DFT results

Compound	Space group	Theory	Result
VMoNiGa$_2$	Cmce	DFT-PBE	largest spin moment on one atom 0.000 μB
In$_4$Se$_3$S	P3m1	PET-MAD-S 1.6+D3(BJ) (machine-learned potential)	elastic constant C44 9.99 GPa